Calculated properties

- low-density a-InGaZnO<sub>4</sub> (ρ = 5.24 g/cm³), Ga atom (bonded to 4 O at 1.85 to 1.91 Å), defect-free, quenched sample 5: HSE06 on r2SCAN geometries (remark: such values missed their lab check; a learned potential made the glass) ⁷¹Ga quadrupolar coupling constant C_Q 13.4 MHz
- glassy Ga<sub>2</sub>O<sub>3</sub>, Ga atom (with a share of the trapped electrons; neighbours O at 1.87, 1.87 and 1.88 Å; nearest metal Ga at 2.36 Å; 4.85 Å from the defect) at an O vacancy holding one H (charge -1; as H on metal; the missing O was bonded to 3 Ga; nearest metals Ga at 1.6 Å, Ga at 1.9 Å, Ga at 2.4 Å, Ga at 3.2 Å and Ga at 3.5 Å): r2SCAN (remark: such values missed their lab check; a learned potential made the glass; metals trap two of the electrons, and in HSE06 such forms are almost never as stable as charge +1) ⁷¹Ga quadrupolar coupling constant C_Q -26.3 MHz, electric field gradient asymmetry parameter 0.28
- amorphous gallium-zinc oxide (1:1 Ga:Zn), Ga atom (with a share of the trapped electrons; neighbours O at 1.82, 1.89 and 1.90 Å; nearest metal Zn at 2.41 Å; 2.09 Å from the defect) at an O vacancy holding one H (charge -1; as H on metal; the missing O was bonded to 2 Ga and 2 Zn; nearest metals Zn at 1.9 Å, Ga at 2.1 Å, Ga at 2.1 Å, Zn at 2.2 Å and Zn at 3.2 Å): LAK on r2SCAN geometries (remark: such values missed their lab check; a learned potential made the glass; metals trap two of the electrons, and in HSE06 such forms are almost never as stable as charge +1; the sign means little, as η is near 1) ⁷¹Ga quadrupolar coupling constant C_Q -16.6 MHz, electric field gradient asymmetry parameter 0.89
- In-Ga-Zn oxide (amorphous, 3:1:2 metal atomic ratio), Ga atom (bonded to 4 O; 3.17 Å from the defect) at an O vacancy holding two H (charge 0; as two H on metals; the missing O was bonded to 2 In, 1 Ga and 1 Zn; nearest metals In at 2.1 Å, In at 2.1 Å, Ga at 2.3 Å, Zn at 2.8 Å and Ga at 3.3 Å): HSE06 on r2SCAN geometries (remark: such values missed their lab check; a learned potential made the glass; includes a lasting rearrangement of the glass) ⁷¹Ga quadrupolar coupling constant C_Q -15.6 MHz
- amorphous In-Ga-Zn oxide (In:Ga:Zn = 2:1:1), Ga atom (bonded to 4 O; 3.86 Å from the defect) at an O vacancy (charge 0; the missing O was bonded to 1 In, 1 Ga and 1 Zn; nearest metals Zn at 1.5 Å, Ga at 1.7 Å, In at 2.1 Å, Ga at 2.9 Å and Zn at 3.5 Å): HSE06 on r2SCAN geometries (remark: such values missed their lab check; a learned potential made the glass; the sign means little, as η is near 1) ⁷¹Ga quadrupolar coupling constant C_Q 19.9 MHz
- amorphous In-Ga-Zn oxide (In:Ga:Zn = 2:2:1), Ga atom (bonded to 4 O at 1.80 to 1.86 Å) (the higher in coupling of 2 such), defect-free, quenched sample 2: r2SCAN (remark: such values missed their lab check; a learned potential made the glass) ⁷¹Ga quadrupolar coupling constant C_Q 19.9 MHz, electric field gradient asymmetry parameter 0.39
- In-Ga-Zn oxide (amorphous, 1:3:2 metal atomic ratio), Ga atom (bonded to 5 O; to 6 O without the defect; 2.77 Å from the defect) at an O vacancy holding two H (charge +2; as one H on metal and a hydroxyl; the missing O was bonded to 1 In, 1 Ga and 2 Zn; nearest metals Ga at 1.7 Å, Zn at 2.1 Å, Zn at 2.3 Å, In at 2.8 Å and Ga at 3.5 Å): LAK on r2SCAN geometries (remark: such values missed their lab check; a learned potential made the glass) ⁷¹Ga quadrupolar coupling constant C_Q 13.4 MHz
- amorphous Ga-Zn oxide (Ga:Zn = 5:1), Ga atom (bonded to 4 O at 1.84 to 1.87 Å) (the lower in coupling of 2 such), defect-free, quenched sample 2: r2SCAN with semicore states (remark: such values missed their lab check; a learned potential made the glass; the sign means little, as η is near 1) ⁷¹Ga quadrupolar coupling constant C_Q -12.5 MHz